DFT results

[DD-PBE0 on HSE06 geometries] B4 ZnO, ruthenium substitutional on zinc, +3 charge state, S = 1/2, symmetry close to Cs: total oxygen spin population = 0.26 electrons, total ruthenium spin population = 0.71 electrons, total zinc spin population = 0.02 electrons
[HSE06 hybrid DFT] alpha-quartz SiO2, silicon–oxygen divacancy, spin-1/2 center with charge -1 and roughly C1 symmetry: total oxygen spin population = 0.99 electrons, total silicon spin population = 0.01 electrons